## monoclinic Ca₇N₄Pm₅Sn₂Tl₂ (space group P2/m, No. 10)
r2SCAN+rVV10 results
remark: 4f moments left out
net magnetic moment: 0.00 μB/atom

## triclinic NbS₆SiSn₂ (space group P1, No. 1)
r2SCAN+rVV10 results
density: 4.04 g/cm³
energy above competing phases: 42 meV/atom
cohesive energy: 4.47 eV/atom
states at Fermi level: 0.17 per eV per atom

## Ca2TiTcO6 (space group P21/c)
DFT-r2SCAN results
largest atomic moment: 1.59 μB
magnetisation: 0.00 T
lead of parallel spins over the best other order: -61 meV per magnetic atom

## Ca3AlAs3 (space group Cmce)
DFT-r2SCAN results
computed band gap: 1.33 eV

## Ca2CuNiN2 (space group P42/mnm), double counting: fixed, bands: pbesol, kelvin: 600
PBEsol+DMFT at 600 K with a fixed double counting, paramagnetic results
paramagnet's gap by DMFT: 0.4 eV
paramagnet's largest lasting local moment along one axis by DMFT: 0.79 μB
largest instantaneous local moment along one axis by DMFT: 1.09 μB

## orthorhombic Ga₂Mo₄Ti (space group Pmm2, No. 25)
DFT-r2SCAN results
formation energy: -0.28 eV/atom

## triclinic BaSe₄V (space group P1, No. 1)
DFT-r2SCAN results
formation energy: -1.24 eV/atom

## orthorhombic CrF₂MnO (space group Ibca, No. 73)
r2SCAN+U results
density: 4.27 g/cm³
energy above competing phases: 139 meV/atom